Ag1 Rh1 S2 (space group R-3m, No. 166) | r2SCAN meta-GGA | density ρ: 5.90 g/cc | ΔE vs. competing phases: -27 meV/atom | E_coh: 4.02 eV atom⁻¹
SnPo (space group P-3m1) | r²SCAN+rVV10 | density ρ: 7.05 g/cc | ΔE vs. competing phases: 36 meV/atom | E_coh: 3.08 eV atom⁻¹ | N(E_F): 0.05 per eV per atom
LiAlCl4 (space group Cmcm) | r²SCAN+rVV10 | density ρ: 2.16 g/cc | ΔE vs. competing phases: 5 meV/atom | E_coh: 3.72 eV atom⁻¹
O4 Pb1 V1 (space group P-3, No. 147) | r2SCAN meta-GGA | density ρ: 5.55 g/cc | E_coh: 5.06 eV atom⁻¹
C1 Mo2 Si2 Th1 (space group P4/mmm, No. 123) | r2SCAN meta-GGA | density ρ: 8.51 g/cc | E_coh: 6.24 eV atom⁻¹ | N(E_F): 0.412 per eV per atom
Li2In3 (space group I4/mmm) | r2SCAN meta-GGA | density ρ: 5.68 g/cc | E_coh: 2.34 eV atom⁻¹ | N(E_F): 0.328 per eV per atom
Os2 Re1 Ru1 (space group Pmm2, No. 25) | r2SCAN meta-GGA | density ρ: 19.76 g/cc | ΔE vs. competing phases: 15 meV/atom | E_coh: 7.51 eV atom⁻¹ | N(E_F): 0.63 per eV per atom
Y2Mg2In (space group I4/mmm) | r2SCAN meta-GGA | density ρ: 4.33 g/cc | ΔE vs. competing phases: 62 meV/atom | E_coh: 3.11 eV atom⁻¹ | N(E_F): 0.57 per eV per atom
Au1 In4 Ir1 Li1 (space group P4/mmm, No. 123) | DFT (PBE) | density ρ: 9.83 g/cc | ΔE vs. competing phases: -12 meV/atom | E_coh: 3.33 eV atom⁻¹ | N(E_F): 0.38 per eV per atom
caesium hexafluorohafnate (space group Fm-3m, No. 225) | r2SCAN meta-GGA | density ρ: 4.72 g/cc | ΔE vs. competing phases: 32 meV/atom | E_coh: 5.13 eV atom⁻¹
lithium magnesium borate (space group P213, No. 198) | r2SCAN meta-GGA | density ρ: 2.43 g/cc | E_coh: 5.64 eV atom⁻¹
C2 Hf1 Hg3 Sc2 (space group P-3m1, No. 164) | r²SCAN+rVV10 | density ρ: 10.53 g/cc | ΔE vs. competing phases: -16 meV/atom | E_coh: 4.72 eV atom⁻¹ | N(E_F): 0.35 per eV per atom
C1 Ca3 Cu2 N4 (space group P-4m2, No. 115) | r2SCAN meta-GGA | density ρ: 3.58 g/cc | ΔE vs. competing phases: 89 meV/atom | E_coh: 4.80 eV atom⁻¹
Be4 Cu1 V1 (space group P-3m1, No. 164) | DFT-LDA | density ρ: 4.71 g/cc | N(E_F): 0.54 per eV per atom
Sc5Re2C7 (space group Cmmm) | r²SCAN+rVV10 | density ρ: 6.68 g/cc | ΔE vs. competing phases: -86 meV/atom | E_coh: 7.13 eV atom⁻¹ | N(E_F): 0.18 per eV per atom
Au1 Pb1 (space group P63/mmc, No. 194) | r2SCAN meta-GGA | density ρ: 13.18 g/cc | ΔE vs. competing phases: -25 meV/atom | E_coh: 3.23 eV atom⁻¹ | N(E_F): 0.34 per eV per atom